Ta₂VC₂Si [I4mm] by DFT (PBEsol) => mean density of states in a window of roughly ±0.2 eV centred on E_F 0.412 states/eV per atom, unscreened plasma energy averaged over polarisation directions 2.484 eV, ω_p (basal plane) 3.011 eV, directionally averaged resistivity–mean free path product 26.62 10⁻¹⁶ Ω m², bulk resistivity × MFP, basal plane 18.35 10⁻¹⁶ Ω m²
CsCl-type LaHg [Pm-3m] by DFT (PBEsol) => mean density of states in a window of roughly ±0.2 eV centred on E_F 1.369 states/eV per atom, mean magnitude of the group velocity on the Fermi surface 3.417 10⁵ m/s, melting temperature T_m 1437 K [experiment: melting point 1100 °C (congruent)]
NbMoS₃Se, two-dimensional crystal, both in-plane lattice constants changed by +1% by PW91 => mean density of states in a window of roughly ±0.2 eV centred on E_F 0.547 states/eV per atom
CsCl-type AuLi by DFT (r2SCAN) => mean density of states in a window of roughly ±0.2 eV centred on E_F 0.218 states/eV per atom, mean magnitude of the group velocity on the Fermi surface 9.630 10⁵ m/s
SnSi₄CGe₄ [R3m], 1 GPa by DFT (r2SCAN) => mean density of states in a window of roughly ±0.2 eV centred on E_F 0.098 states/eV per atom
Hg4As2S [P4/mmm] by DFT (PBE) => mean density of states in a window of roughly ±0.2 eV centred on E_F 0.467 states/eV per atom
LaS2 [P4/nmm] by DFT (r2SCAN) => mean density of states in a window of roughly ±0.2 eV centred on E_F 0.154 states/eV per atom
L10 NiCu [P4/mmm] by LDA (VWN) (remark: doubtful) => mean density of states in a window of roughly ±0.2 eV centred on E_F 1.126 states/eV per atom
Sr2RuNbO6 [I4/m], +1.5% biaxial strain in the (001) plane, other dimensions held by DFT (PBE) => mean density of states in a window of roughly ±0.2 eV centred on E_F 0.356 states/eV per atom, spin polarisation of the electronic states near the Fermi level -63.57 %, largest single-site spin moment (m_max) 0.634 Bohr magnetons
CrMnO₄ [Cmmm], -2.25% strain along the [100] axis, no transverse cell relaxation by DFT (PBE) => mean density of states in a window of roughly ±0.2 eV centred on E_F 0.296 states/eV per atom, spin polarisation of the electronic states near the Fermi level -63.18 %, largest single-site spin moment (m_max) 2.361 Bohr magnetons
Li₂IrFeO₄ [R-3m], 1.5 GPa by DFT (PBEsol) => mean density of states in a window of roughly ±0.2 eV centred on E_F 0.671 states/eV per atom, spin polarisation of the electronic states near the Fermi level -17.57 %, largest single-site spin moment (m_max) 3.889 Bohr magnetons
HfN [Fm-3m], using the NbN cell parameters by LAK => mean density of states in a window of roughly ±0.2 eV centred on E_F 0.272 states/eV per atom, mean magnitude of the group velocity on the Fermi surface 11.85 10⁵ m/s
ZrWS₄ [P2/m], 0.5 GPa by DFT-LDA => mean density of states in a window of roughly ±0.2 eV centred on E_F 0.527 states/eV per atom
WMoB2 [I-4m2] by DFT-LDA => mean density of states in a window of roughly ±0.2 eV centred on E_F 0.330 states/eV per atom
Ag₃Zn₂ [R-3m] by DFT (r2SCAN) (remark: doubtful) => mean density of states in a window of roughly ±0.2 eV centred on E_F 0.249 states/eV per atom
ScTi₆W [P-6m2] by DFT-LDA => mean density of states in a window of roughly ±0.2 eV centred on E_F 1.299 states/eV per atom
Ga₃AlN₃As [P3m1] by TPSS => mean density of states in a window of roughly ±0.2 eV centred on E_F 0.157 states/eV per atom
NiCd₂Al [Pm] by DFT (PBEsol) => mean density of states in a window of roughly ±0.2 eV centred on E_F 0.418 states/eV per atom
LaZn₂GaAs [P4/nmm] by DFT (PBEsol) => mean density of states in a window of roughly ±0.2 eV centred on E_F 0.280 states/eV per atom
BaNiS₂ [P4/nmm], +2% axial strain in the [001] direction by DFT (PBE) => mean density of states in a window of roughly ±0.2 eV centred on E_F 0.504 states/eV per atom, strain energy 2.328 meV/atom, uniaxial tensile stress (negative in compression) 1.726 GPa
φ-AgIn₂, (001) biaxial strain, ε = -0.8% by LAK (remark: doubtful: the k-mesh, or the interpolation on it, may be too coarse) => mean density of states in a window of roughly ±0.2 eV centred on E_F 0.366 states/eV per atom
V₂MoRu [Fm-3m], 4.5 GPa by DFT (PBEsol) => mean density of states in a window of roughly ±0.2 eV centred on E_F 0.518 states/eV per atom
Hf₃ZrN₄ [R-3m], (10-10) biaxial strain, ε = +2% by DFT (PBE) => mean density of states in a window of roughly ±0.2 eV centred on E_F 0.302 states/eV per atom, strain energy 13.71 meV/atom, average in-plane stress (σ_xx + σ_yy)/2 (tensile > 0) 9.260 GPa
YRu₃SnSi [P-6m2], (0001) biaxial strain, ε = +3.6% by RPBE (remark: doubtful) => mean density of states in a window of roughly ±0.2 eV centred on E_F 1.071 states/eV per atom